trigonal CaAu2Zn2In (space group P-3m1, trigonal) by DFT (r2SCAN) -> (ρλ)_max (worst transport axis) 17.7 ×10⁻¹⁶ Ω m²
tetragonal NaTlMg2F6 (space group P4/mmm, tetragonal) by DFT (r2SCAN) -> valence-band separation E_v1 − E_v2 1.80 eV
monoclinic Sr3Zn2Ge4 (space group C2/m, monoclinic) by DFT (r2SCAN) -> C44 43.2 GPa, C55 42.4 GPa, C66 42.9 GPa, C15 -6.4 GPa, C25 -7.7 GPa, C35 -13.6 GPa
Pb2V3O9 (space group P1) by hybrid DFT (HSE06) -> calculated band-gap energy 3.02 eV
monoclinic K2Hg3Br8 (space group C2/m, monoclinic) by r²SCAN+rVV10 -> electron effective mass along an axis tilted 23 degrees from [101] 0.41 m0, b-axis electron effective mass 0.61 m0, electron effective mass along an axis tilted 24 degrees from [10−1] 0.69 m0
monoclinic LiPaI4 (space group C2/m, monoclinic) by r²SCAN+rVV10 -> net spin moment 0.33 μ_B/atom
monoclinic Cs3Nd2HoTe6 (space group C2/m, monoclinic) by r²SCAN+rVV10 -> Te 5p electron count per atom (filled states) 4.8, mean energy of the filled tellurium 5p states measured from the valence band edge -1.53 eV
Zn3Ga2Al (space group P63/mmc) by DFT (r2SCAN) -> ρ 6.37 g/cm^3